At the PBE level, the (10-10) surface of wurtzite CdTe (P63mc) (8.1 Å film) shows a surface energy per unit area of 0.18 J m⁻².

At the LDA level, the (100) surface of Ca3GaAl2Sb (Imm2) (4.3 Å film) (remark: doubtful: it includes the strain energy of another functional's geometry) shows a surface energy per unit area of 0.87 J m⁻².

According to PBE, the (100) surface of GeSiO4 (C2) (4.2 Å film) has a surface energy per unit area of 0.48 J m⁻².

At the r2SCAN+rVV10 level, a (100)-oriented surface of mercury telluride (HgTe) (I-4m2) (thickness t = 11.8 Å) (remark: doubtful: it includes the strain energy of another functional's geometry) shows a surface energy per unit area of 0.24 J m⁻².

According to r2SCAN+D3(BJ), the (0001) surface of GaP (R-3m) (6.3 Å film) (remark: doubtful: it includes the strain energy of another functional's geometry) has a surface energy per unit area of 1.18 J m⁻². Measurements on GaP (zinc-blende, F-43m) find a surface energy of 1.9 J/m² ((110) face).

According to PET-OMat-S (machine-learned potential), a (11-20)-oriented surface of Cd2SSe (R-3m) (thickness t = 7.8 Å) has a surface energy per unit area of 0.42 J m⁻².

According to PET-OMAD-S (machine-learned potential), a (11-20)-oriented surface of In3Al2P5 (R3m) (thickness t = 6.1 Å) has a surface energy per unit area of 0.82 J m⁻².

According to LDA, the (010) surface of Sn2GeSi (Cm) (5.5 Å film) (remark: doubtful: it includes the strain energy of another functional's geometry) has a surface energy per unit area of 0.49 J m⁻².

At the r2SCAN level, the (100) surface of TaW (C2/m) (16.0 Å film) (remark: doubtful: it includes the strain energy of another functional's geometry) shows a surface energy per unit area of 3.65 J m⁻².

According to PBE, a (100)-oriented surface of Sr2ZrTiO6 (I4/m) (thickness t = 8.4 Å) (remark: doubtful: it includes the strain energy of another functional's geometry) has a surface energy per unit area of 1.00 J m⁻².

At the LDA level, a (11-20)-oriented surface of NbWC (P3m1) (thickness t = 7.7 Å) (remark: doubtful: it includes the strain energy of another functional's geometry) shows a surface energy per unit area of 3.78 J m⁻².

At the PET-OMAD-S (machine-learned potential) level, a (010)-oriented surface of magnesium silicon arsenide (MgSiAs2) (Pna2_1) (thickness t = 8.4 Å) shows a surface energy per unit area of 0.59 J m⁻².